As measured, CdS (phase not stated) has a band gap of 2.4 eV (direct, bulk). According to HISS+SOC, CdS (P3m1) has a calculated band gap of 2.59 eV.

At the CHGNet 0.3.0 (machine-learned potential) level, FeHfSr2O6 (Fm-3m) shows a lowest zone-center optical phonon frequency (negative if imaginary) of -130.3 cm^-1.

As measured, TiO2 (phase not stated) has a shear modulus of 112 GPa (298 K, isotropic average from single-crystal elastic constants) and a transverse speed of sound of 5.13 km/s (298 K). As measured, TiO2 (rutile, P42/mnm) has a Poisson's ratio of 0.27 and a longitudinal speed of sound of 9.262 km/s (single crystal, 298 K, Hill average from single-crystal constants, ultrasonic pulse). As measured, TiO2 (tetragonal) has a Young's modulus of 283 GPa. At the r2SCAN meta-GGA level, baddeleyite-type TiO2 shows a Hill shear modulus of 99.33 GPa, a VRH Young's modulus of 253.4 GPa, a Poisson's ratio from the Hill-averaged bulk and shear moduli of 0.275, an isotropic aggregate VP of 8.371 km/s and a polycrystalline shear wave velocity of 4.661 km/s.

According to r2SCAN meta-GGA, ordered Ga0.75Al0.25As (P3m1) has a V/N of 22.8 Å^3/atom.